Calculated properties

HSE06 on r²SCAN geometries predicts that interstitial H (charge 0; as H on metal; nearest metals In at 2.3 Å, In at 2.5 Å, In at 2.6 Å, Ga at 2.7 Å and In at 2.8 Å) in a-InGaZnO4 (low density, 4.75 g/cc) (remark: not checked against measurements; a learned potential made the glass; the structure isn't a minimum in HSE06; this form is never the stable one in HSE06) has an RMS field spread σB of the whole In, Ga and H EPR hyperfine pattern about its center of gravity of 34.5 mT, a standard deviation of the complete electron paramagnetic resonance line shape from hyperfine coupling to all indium, gallium and hydrogen nuclei but the single largest contributor of 27.3 mT and a participation ratio (PR) of the spin density as a fraction of a roughly 170-atom cell of 0.023. LAK on r²SCAN geometries gives interstitial H (charge 0; as H on metal; nearest metals Ga at 1.8 Å, Ga at 2.5 Å, Ga at 2.5 Å, Ga at 2.8 Å and Ga at 3.0 Å) in glassy Ga2O3 (remark: not checked against measurements; a learned potential made the glass; this form is never the stable one in HSE06) an RMS field spread σB of the whole In, Ga and H EPR hyperfine pattern about its center of gravity of 19.3 mT, a standard deviation of the complete electron paramagnetic resonance line shape from hyperfine coupling to all indium, gallium and hydrogen nuclei but the single largest contributor of 9.1 mT and a participation ratio (PR) of the spin density as a fraction of a roughly 180-atom cell of 0.019.